- the gas-phase dissociative ionization e⁻ + CBrI2 → CI2⁺ + Br + 2 e⁻: CCSD(T)//ωB97X-D3(BJ) (remark: not checked against measurements) thermochemical threshold energy at 0 K 10.51 eV
- C(ads) on Ir(111) with an existing CH coverage of 3.9 nm⁻², in-plane cell area 1.03 nm²: rev-vdW-DF2 (remark: this method missed its lab check on clean surfaces) formation energy (against CH4(g) and H2(g)) 1.72 eV, change in adsorption energy from the clean surface (positive if weaker) 0.34 eV
- pristine Ru(0001), reaction Ru(EtCp)(NC4H4) → Ru(EtCp)* + NC4H4* (Ru(EtCp)(NC4H4) = (ethylcyclopentadienyl)(pyrrolyl)ruthenium) at a full inhibitor layer of aniline (bound by aniline → C6H6N* + ½ H2; 1.9 per nm²), less one molecule per cell,, 1.57 nm² slab cell, gas phase at 10 Pa: transition-state theory on rev-vdW-DF2//r2SCAN+rVV10 (remark: not checked against measurements; the product can fall back, so it assumes a further step that takes 1 s; with estimated vibrations) log10 of the net rate per site in s⁻¹, ignoring competing reactions (150 °C) -7.5, log10 of the net rate per site in s⁻¹, ignoring competing reactions (250 °C) -5.9, log10 of the net rate per site in s⁻¹, ignoring competing reactions (350 °C) -4.9
- an isolated pair of neutral S and Rh atoms, lowest electronic state found, relative to the separate atoms: scalar-relativistic LDA (remark: not checked against measurements) interaction energy (2 Å apart) -5.572 eV
- β-Si3N4 (space group P63/m), interstitial Ti, net spin 1 μB at charge -1 and 0 μB at charge -2: r2SCAN (remark: one charge is never the lowest (negative U); such barriers missed their lab check, and real ones can be far lower) classical capture barrier from the configuration-coordinate curves (electron capture at charge -1) 0.00 eV, Marcus capture barrier (electron capture at charge -1) 0.00 eV, Marcus capture barrier (hole capture at charge -2) 1.93 eV
- CoSi (cobalt monosilicide) (space group No. 198), free-standing [111] nanowire (d = 0.42 nm), 10-atom Co5Si5 repeat unit: RPBE on rescaled r2SCAN geometries (remark: partly reconstructed from the ideal cut; a lower magnetic state may have been missed) largest atomic magnetic moment 1.65 μB, lowest atomic magnetic moment (negative if opposed to the largest) -0.57 μB, net sum of the atomic magnetic moments (per 10-atom cell) 2.55 μB
- reaction Sr(O2CH)2(g) + e⁻ → Sr(O2CH)⁺(g) + O2CH(g) + 2e⁻: CCSD(T)//ωB97X-D3(BJ) (remark: not checked against measurements) thermochemical threshold energy at 0 K 10.89 eV
- porous organosilicate glass (SiCOH) with two methyl groups to three Si (modelled as Si27C18O45H54), reaction Si-CH3 + NH3 → Si-NH2 + CH4 of one molecule with one Si-CH3 bond, at one 1.84 Å bond picked as typical, with the attacked Si bonded to 3 O and 1 C, and the leaving C to 3 H and 1 Si at angles of 109°, 111° and 112° to the bond: PBE0-D3(BJ) on r2SCAN+rVV10 geometries (remark: not checked against measurements; the glass is a bond-switching model) energy of the molecule beside the bond before it reacts (relative to the free gas and the empty glass) -0.38 eV
- Cl-elimination step cyclo[C(CH2CH3)(SiCl2)CHCHCHCH]* → cyclo[C(CH2CH3)(SiCl)CHCHCHCH]* + Cl* on a NiSi(111) slab with Ni/Si termination: harmonic transition-state theory on r2SCAN+rVV10//rev-vdW-DF2 (remark: the same calculation in rev-vdW-DF2 missed its lab check on barriers; the surface itself rearranges; the saddle has no imaginary mode on a rigid slab; the barrier may be too low, as DFT didn't follow the whole path) log10 of the backward rate constant in s⁻¹ (300 °C, per site at unit coverages) 5.1
- Cl_S point defect in suspended monolayer 1T-SnS2: rev-vdW-DF2 (remark: depends on the cell's size; not checked against measurements) formation energy when neutral (from Cl2 gas and α-S) -0.55 eV
- Ta(CH3O)5 adsorbed on Al-terminated Al3Ta(110) with 17.2 × 10¹⁴ atoms/cm² of predeposited Al, in-plane cell area 1.86 nm²: rev-vdW-DF2 (remark: this method missed its lab check on clean surfaces; an adsorbed state may be short-lived) change in adsorption energy from the clean surface (positive if weaker) 1.24 eV
- gas-phase reaction OsCp2 + H2O → OsCp(OH) + CpH: CCSD(T)//PBE0-D3(BJ) (remark: not checked against measurements; the saddle lies below the separated products; the barrier from the reactants' complex may be much higher) activation enthalpy at 298 K (one step, from separated reactants) 223.0 kJ/mol
- amorphous In-Ga oxide (In:Ga = 2:1), In atom (neighbours O at 2.08, 2.17, 2.20 and 2.21 Å; nearest metal In at 3.11 Å; 1.81 Å from the defect) with the most spin in its sphere at an O vacancy (charge +1; the missing O was bonded to 2 In and 2 Ga; nearest metals In at 1.8 Å, Ga at 2.0 Å, In at 2.3 Å, Ga at 2.8 Å and Ga at 3.4 Å): HSE06 on r2SCAN geometries (remark: a learned potential made the glass; it may ionize in a larger cell; this form is never the stable one in HSE06) net s spin on the atom (in its PAW sphere) 0.110 electrons, net p spin on the atom (in its PAW sphere) 0.066 electrons, net d spin on the atom (in its PAW sphere) 0.005 electrons
- hcp cobalt (space group No. 194), cobalt vacancy, lowest-energy state along the hop path: RPBE (remark: this method missed its lab check) relaxation volume -3.1 Å³
- Σ13 (510)[001] STGB of CsCl-type RuAl: r2SCAN radius of the largest interstitial hole, to the nearest nucleus 2.21 Å
- amorphous Ga2O3, O atom (neighbours Ga at 1.78 Å (which has 5 O), Ga at 1.78 Å (4 O)), defect-free, quenched sample 2, 1 eV broadening, energy scale calibrated to ZnO's measured peak: r2SCAN with a full core hole (remark: such values missed their lab check; a learned potential made the glass) onset of the O K-edge absorption (where the cross-section reaches 0.25 Mb) 531.76 eV, centroid of the O K-edge absorption (over 528 to 548 eV) 538.74 eV, peak energy of the O K-edge absorption (1st of 3 peaks) 533.5 eV, peak energy of the O K-edge absorption (2nd of 3 peaks) 537.5 eV, peak energy of the O K-edge absorption (3rd of 3 peaks) 546.3 eV